Calculations on Co2InGe2 [P-3m1, No. 164] with SevenNet-l3i5 (machine-learned potential) yield a G_VRH of 26.22 GPa, a VRH-averaged elastic modulus E of 72.86 GPa, an elastic tensor component C11 of 142.0 GPa, an elastic tensor component C12 of 89.41 GPa, an elastic tensor component C13 of 68.26 GPa and an elastic tensor component C33 of 274.0 GPa.
With GGA-PBEsol, we obtain for CaCl2 (calcium dichloride) [Fm-3m, No. 225] a G_VRH of 14.92 GPa, a VRH-averaged elastic modulus E of 40.18 GPa, an energy relative to the Pnnm phase of 22.68 meV atom⁻¹, a VRH Poisson's ratio of 0.347 and a polycrystalline P-wave velocity of 5.012 km/s.
Calculations on NaGaAsH [P3m1, No. 156] with PET-OMAD-S (machine-learned potential) yield a G_VRH of 24.72 GPa, a VRH-averaged elastic modulus E of 59.58 GPa, an elastic tensor component C11 of 92.89 GPa, an elastic tensor component C12 of 26.65 GPa, an elastic tensor component C13 of 11.96 GPa and an elastic tensor component C33 of 42.87 GPa.
With SevenNet-l3i5 (machine-learned potential), we obtain for ZrNbO4F [P2221] a G_VRH of 54.63 GPa, a VRH-averaged elastic modulus E of 143.9 GPa, a VRH Poisson's ratio of 0.317, a polycrystalline P-wave velocity of 6.699 km/s, a shear sound speed (polycrystalline) of 3.469 km/s and an elastic Debye temperature θD of 480.1 K.
Calculations on CaLaAsTe [R3m, No. 160] with PET-OMAD-S (machine-learned potential) yield a G_VRH of 23.35 GPa, a VRH-averaged elastic modulus E of 59.21 GPa, an elastic tensor component C11 of 72.18 GPa, an elastic tensor component C12 of 22.66 GPa, an elastic tensor component C13 of 32.67 GPa and an elastic tensor component C33 of 62.61 GPa.
With GGA-PBEsol, we obtain for Mg4SnSiO8 [I-4] a G_VRH of 30.57 GPa, a VRH-averaged elastic modulus E of 83.47 GPa, an elastic tensor component C11 of 121.2 GPa, an elastic tensor component C12 of 97.05 GPa and an elastic tensor component C13 of 87.46 GPa.
With r2SCAN meta-GGA, we obtain for BeCd3Te4 [Cm, No. 8] a G_VRH of 17.07 GPa, a VRH-averaged elastic modulus E of 45.22 GPa, a frequency of the highest optical mode at Γ in the computed cell of 398.8 cm⁻¹, a mixing energy relative to CdTe and BeTe in the P63mc structure of 52.72 meV atom⁻¹, a VRH Poisson's ratio of 0.325 and a polycrystalline P-wave velocity of 3.432 km/s.
Calculations on In4GaSb5 [I-4] with GGA-PBEsol yield a G_VRH of 22.21 GPa, a VRH-averaged elastic modulus E of 57.09 GPa, an elastic tensor component C11 of 69.24 GPa, an elastic tensor component C12 of 29.21 GPa, an elastic tensor component C13 of 34.33 GPa and an elastic tensor component C33 of 64.57 GPa.
Calculations on MgCd3Rh4Ge2 [Cm] with PET-OMat-S (machine-learned potential) yield a G_VRH of 36.52 GPa, a VRH-averaged elastic modulus E of 97.67 GPa, a frequency of the highest optical mode at Γ in the computed cell of 308.7 cm⁻¹, a mixing energy relative to Mg2Rh2Ge and Cd2Rh2Ge in the Immm structure of -0.589 meV atom⁻¹, a VRH Poisson's ratio of 0.337 and a polycrystalline P-wave velocity of 4.198 km/s.
With PET-MAD-S 1.6 (machine-learned potential), we obtain for IrAgCu6 [P4/mmm, No. 123] a G_VRH of 59.55 GPa, a VRH-averaged elastic modulus E of 157.8 GPa, an elastic tensor component C11 of 193.8 GPa, an elastic tensor component C12 of 124.7 GPa, an elastic tensor component C13 of 130.3 GPa and an elastic tensor component C33 of 190.6 GPa.
Calculations on RbNa2SbSeS3 [Cm, No. 8] with PET-OMAD-S+D3(BJ) (machine-learned potential) yield a G_VRH of 12.93 GPa, a VRH-averaged elastic modulus E of 32.33 GPa, a VRH Poisson's ratio of 0.250, a polycrystalline P-wave velocity of 3.293 km/s, a shear sound speed (polycrystalline) of 1.900 km/s and an elastic Debye temperature θD of 215.3 K.
With GGA-PBEsol, we obtain for Sc4Au4Sn3Ge [P-43m, No. 215] a G_VRH of 48.71 GPa, a VRH-averaged elastic modulus E of 126.2 GPa, a frequency of the highest optical mode at Γ in the computed cell of 243.2 cm⁻¹, a mixing energy relative to ScAuSn and ScAuGe in the F-43m structure of 9.263 meV atom⁻¹, a VRH Poisson's ratio of 0.295 and a polycrystalline P-wave velocity of 4.321 km/s.